HSE06 ΔSCF on r2SCAN+rVV10 geometries run on (101) surface of α-cristobalite SiO2 with a single-silanol density of 4.9 nm⁻², O atom (in C2H6AlO; bonded to H and Al; accepting an H bond from O) of the adsorbed product of the step O-AlEt2* + H2O → O-AlEt(OH)* + C2H6 (earlier: AlEt3 monomer binds at O-H and loses Et as C2H6), adsorption density 0.61 nm⁻² (remark: its lab check passed, but had no case like this; the product may have lower forms) finished: O 1s binding energy (referenced to the vacuum level of the adsorbate-free surface, calibrated to one measured line) = 537.63 eV, binding energy offset of the oxygen 1s photoemission peak from the substrate's own peak = -0.33 eV